DFT results

When a 2D form of Ga6Te3SeS2 is calculated with PBE (remark: doubtful: the cell and its end members may not have kept one structure), the alloy formation energy referenced to the corresponding Ga2TeSe and Ga2TeS sheets is -1.584 meV per atom.

When BaPb2SrHF7 (Amm2) is calculated with SevenNet-0 (machine-learned potential), the G_VRH is 21.12 GPa, the Hill Young's modulus EH is 55.99 GPa, the highest phonon frequency at q = 0 for the cell used in the calculation is 848.4 1/cm, the mixing energy relative to Sr3BaHF7 and Pb3BaHF7 in the Amm2 structure is -13.81 meV per atom, the Poisson's ratio from the Hill-averaged bulk and shear moduli is 0.326 and the speed of sound (longitudinal, polycrystalline) is 3.718 km/s.

We ran PBEsol on the NiPtFe2 (110) surface (Pmmm) (film thickness 6.3 Å) and found that its avg. NN distance rNN is 2.483 Å, its slab thickness between the outermost nuclei is 4.287 Å and its smallest interatomic separation is 2.445 Å.

When the AlIn2P2As (11-20) surface (P3m1) (film thickness 8.3 Å) is calculated with revTPSS, the E_vac − E_VBM is 5.3 eV.

When Hf4S5ClSe2 (Cm) (closely spaced dopants) is calculated with PET-OMat-S (machine-learned potential) (remark: doubtful: it includes the strain energy of another functional's geometry), the pairwise interaction energy ΔE_int (positive = repulsive) is 0.129 eV.

When a neutral germanium vacancy defect (Vac_Ge) in Mn3Ge (Pm-3m) (Mn-rich environment, 32 atoms per supercell) is calculated with SevenNet-l3i5 (machine-learned potential), the energy of formation is 2.7 eV.

When Mg3Cs3Br7Cl2 (C2/m) is calculated with PBEsol+D3(BJ), the heat of formation is -2.2 eV per atom.

We ran HSE06@PBE on a sheet of HfSSe (P2/m) (4 layers) and found that its theoretical VBM–CBM gap is 1.2 eV.